Computed values

At the hybrid DFT (HSE06) level, a W_Zn center in cubic ordered Mg0.25Zn0.75Se (No. 215) (an ordered alloy) shows a highest stable charge q of 2 e and a lowest value of q among the stable charge states of 0.00 e. At the r2SCAN+rVV10 with HSE06 band edges level, a B_Ge center in triclinic ordered GeSe0.25S0.75 (No. 2) (an ordered alloy, on the 2i site with 2 S + 1 Se neighbours at a mean 2.47 Å) (remark: a lower state may be missing; a further charge may be stable; this method missed its lab check) shows a highest stable charge q of 1 e and a lowest value of q among the stable charge states of -1 e. According to hybrid DFT (HSE06), a Pd_Zn center in cubic ordered ZnSe0.25S0.75 (No. 215) (an ordered alloy) has a highest stable charge q of 1 e. At the DD-RSH-CAM level, Mg on Ga's site in GaAl7N8 (Cm) (an ordered alloy) (remark: a further charge may be stable; this method missed its lab check) shows a highest stable charge q of 1 e. At the r2SCAN+rVV10 with HSE06 band edges level, a Ti_i center in cristobalite-like germanium diselenide (No. 122) (remark: a lower state may be missing; a charge may not be stable; a further charge may be stable) shows a highest stable charge q of 3 e and a lowest value of q among the stable charge states of -3 e. At the DD-RSH-CAM level, interstitial P in rhombohedral Bi2Se3 (R-3m) (remark: a lower state may be missing; a charge may not be stable; a further charge may be stable; this method missed its lab check) shows a highest stable charge q of 5 e and a lowest value of q among the stable charge states of -1 e. At the DD-RSH-CAM level, a Rh_Y center in YAG (YAG) (remark: a further charge may be stable) shows a highest stable charge q of 2 e. At the hybrid DFT (HSE06) level, vanadium substituting for Al in cubic ordered AlSb0.125As0.875 (No. 216) (an ordered alloy, on the 16e site with 3 As + 1 Sb neighbours at a mean 2.49 Å) (remark: this method missed its lab check) shows a highest stable charge q of 0.00 e and a lowest value of q among the stable charge states of -1 e. According to r2SCAN with HSE06 band edges, an Au_Ga center in cubic ordered Ga0.75Al0.25P (No. 215) (an ordered alloy) has a highest stable charge q of 1 e and a lowest value of q among the stable charge states of -2 e. According to r2SCAN+rVV10 with HSE06 band edges, a Co_i center in cubic ordered Mg0.75Cd0.25Te (No. 215) (an ordered alloy) (remark: a lower state may be missing; a further charge may be stable) has a highest stable charge q of 2 e and a lowest value of q among the stable charge states of -1 e. At the hybrid DFT (HSE06) level, an Au_i center in ceria (CeO2) (remark: a further charge may be stable; a lower state may be missing; this method missed its lab check) shows a highest stable charge q of 5 e and a lowest value of q among the stable charge states of 0.00 e. At the r2SCAN+rVV10 with HSE06 band edges level, a Mo_Ga center in tetragonal ordered Ga0.5Al0.5Sb (No. 115) (an ordered alloy) (remark: a further charge may be stable) shows a highest stable charge q of 1 e. According to DD-RSH-CAM, a Sb_La center in C-type lanthanum oxide (on the 8a site with 6 O neighbours at a mean 2.45 Å) has a highest stable charge q of 2 e and a lowest value of q among the stable charge states of -2 e. At the hybrid DFT (HSE06) level, an Ar_i center in alpha-gallium oxide (remark: the carriers may be the host's own; a lower state may be missing; the guest may have taken a host atom's site; a further charge may be stable; this method missed its lab check) shows a highest stable charge q of 4 e. According to DD-RSH-CAM, I on Se's site in Ge4Se3S (P-1) (an ordered alloy, on the 2i site with 3 Ge neighbours at a mean 2.57 Å) (remark: a charge may not be stable; a further charge may be stable; this method missed its lab check) has a highest stable charge q of 1 e and a lowest value of q among the stable charge states of -1 e. According to hybrid DFT (HSE06), a Mo_i center in orthorhombic Si2CN4 (silicon carbodiimide nitride) (No. 41) (remark: a lower state may be missing; this method missed its lab check) has a highest stable charge q of 3 e. At the r2SCAN with HSE06 band edges level, a Fe_Al center in luzonite Ga0.75Al0.25As (an ordered alloy) (remark: this method missed its lab check) shows a highest stable charge q of 0.00 e and a lowest value of q among the stable charge states of -1 e. At the hybrid DFT (HSE06) level, a N_i center in cubic ordered Ga0.25Al0.75P (No. 215) (an ordered alloy) (remark: a lower state may be missing; a charge may not be stable; this method missed its lab check) shows a highest stable charge q of 2 e. According to r2SCAN+rVV10 with HSE06 band edges, a Pt_Hf center in 1T-hafnium disulfide (No. 164) has a highest stable charge q of 0.00 e. According to DD-RSH-CAM, a Sn_Se center in orthorhombic antimony selenide (No. 62) (on the 4c site with 3 Sb neighbours at a mean 2.87 Å) (remark: a further charge may be stable) has a highest stable charge q of 4 e. According to hybrid DFT (HSE06), Er on Zr's site in ZrO2 (P42/nmc) (remark: not checked against measurements) has a highest stable charge q of 1 e and a lowest value of q among the stable charge states of -1 e. At the DD-RSH-CAM level, a Ta_Al center in cubic ordered Ga0.875Al0.125As (No. 216) (an ordered alloy) (remark: a charge may not be stable) shows a highest stable charge q of 2 e. At the hybrid DFT (HSE06) level, zinc-site potassium in orthorhombic ordered Mg0.5Zn0.5O (Pmc21) (an ordered alloy) (remark: a further charge may be stable; not checked against measurements) shows a highest stable charge q of 1 e and a lowest value of q among the stable charge states of -1 e. According to DD-RSH-CAM, a Re_Al center in cubic ordered In0.75Al0.25As (No. 215) (an ordered alloy) (remark: a charge may not be stable) has a highest stable charge q of 2 e.